Calculated properties

[transition-state theory on optB88-vdW//r2SCAN+rVV10] non-crystalline SiO2 with 4.1 surface OH groups per square nanometer, reaction [C4H10O3P]* + Ru(tmm)(CO)3 → [C4H10O3P]Ru(tmm)(CO)2* + CO (Ru(tmm)(CO)3 = tricarbonyl(trimethylenemethane)ruthenium) at a full inhibitor layer of butylphosphonic acid (bound by BuPO3H2 + OH* → PC4H10O3* + H2O; 3.4 per nm²), less one molecule per cell,, 1.45 nm² slab cell, gas phase at 10 Pa (remark: not checked against measurements; one patch of a glass that a learned potential made; the slab has a lower form; with estimated vibrations): Arrhenius activation energy of the gaseous product's desorption step, 250 °C = 0.30 eV, 250 °C desorption rate constant of the gaseous product, as log10(k/s⁻¹) = 12.3
[r2SCAN+rVV10//rev-vdW-DF2] the reaction Ru(Me-amd)2(CO)2* → Ru(Me-amd)(CO)2* + Me-amd* on Ru/Si-terminated CsCl-type RuSi(110), Me-amd: N,N'-dimethylacetamidinate (remark: this method puts whole depositions too far uphill): surface reaction energy ΔE, each adsorbate in its own cell = -3.17 eV